Computed values

r2SCAN+rVV10 run on H-Si(100) surface (2×1, 1 H on each dimer atom), etch step (*Si)SiBr3 + HBr(g) → *SiH + SiBr4(g) (HBr breaking the last Si-Si back bond; once the site has reacted with 2 HBr), 1.18 nm² surface cell finished: ZPE(TS) − ZPE(adsorbed reactant) = -0.05 eV, ZPE correction to the transition-state energy relative to the separated reactants = -0.03 eV, ΔZPE for reactant adsorption = 0.02 eV